Calculated properties

Formula; Symmetry; System; Theory; Remark; Result; expt.
Ba3 Mn1 N3; #176; Sr substitutional on Ba, 1-in-12 replacement; r2SCAN+rVV10; doubtful: the cells may be in different spin or electronic states, so their differences needn't come from the stated change; "density of states within about 0.4 eV of the Fermi energy 0.378 states/eV per atom; spin polarisation of the electronic states near the Fermi level 61.67 %; net spin magnetisation per cell 4.099 μ_B; maximum local spin moment 1.127 μ_B"; -
Hf1 S2 Se2 Zr1; #6; nanosheet, thickness of 2 layers; rVV10; doubtful; E_vac − E_VBM 5.90 eV; -
Al1 La9 Sn2; #123; -; r²SCAN; -; density of states within about 0.4 eV of the Fermi energy 1.154 states/eV per atom; -
Bi2 O5 Sr2; #14; neutral vacant O site (site 2 of 3), supercell size: 36 atoms, reference: pure elements; WC; doubtful: it includes the strain energy of another functional's geometry; defect formation energy 3.22 eV; -
As3 Cu1 Ge2; #9; (010) surface plane, film 17.8 angstroms in thickness; r2SCAN+D3(BJ)-ATM+SOC; doubtful: it includes the strain energy of another functional's geometry; surface energy 0.86 J/m²; -
ErFe2Si2; I4/mmm; -; GGA-PBEsol; -; "a-axis lattice constant 3.888 Å; c-axis length 9.493 Å"; a = 3.889, c = 9.899 Å (ThCr2Si2 type)
chalcopyrite CuGaSe2; I-42d; Hg substituting for Ga, 1 in 8; GGA-PBEsol; -; substitution energy E_sub 1.23 eV; -
Ge1 N1 Zr3; #63; Hf substitutional on Zr (14-fold site), 1-in-18 replacement; HISS; -; density of states within about 0.4 eV of the Fermi energy 0.331 states/eV per atom; -
Mo1 Rh1 Ta1 Ti1; #216; (110) surface plane, film 8.8 angstroms in thickness; r²SCAN; -; density of states within about 0.2 eV of the Fermi energy 0.643 states/eV per atom; -
Ag12 Mg1 Sn3; #123; neutral vacant Ag site (site 1 of 5), supercell size: 32 atoms, reference: pure elements; BLYP; doubtful: it includes the strain energy of another functional's geometry; defect formation energy 0.49 eV; -
B2 PdAl; -; Mn substitutional on Pd, 1-in-16 replacement; r²SCAN; -; "a-axis lattice constant 3.042 Å; average nearest-neighbor distance at the 8-coordinate dopant site 2.563 Å; relative change in mean atomic volume -0.984 %"; -
HfTiGe; P4/nmm; neutral Ge vacancy, 24-atom cell, from the pure elements; r2SCAN-L; doubtful: it includes the strain energy of another functional's geometry; defect formation energy 4.05 eV; -
Ag1 Ni1 Zr4; #124; (101) surface plane, film 8.2 angstroms in thickness; BEEF-vdW; -; work function 3.69 eV; -
Cd5 S3 Se3 Zn1; #6; neutral interstitial Cd, supercell size: 24 atoms, reference: pure elements; r²SCAN; -; defect formation energy 2.72 eV; -
B1 Pd2; #58; Zn substitutional on Pd, 1-in-16 replacement; HSE; -; substitution energy E_sub 1.24 eV; -
alpha-SnO; P4/nmm; Pb substituting for Sn, 1 in 16; r2SCAN+rVV10; -; "a-axis lattice constant 3.804 Å; c-axis length 4.792 Å; average nearest-neighbor distance at the 4-coordinate dopant site 2.361 Å; relative change in mean atomic volume 1.183 %"; -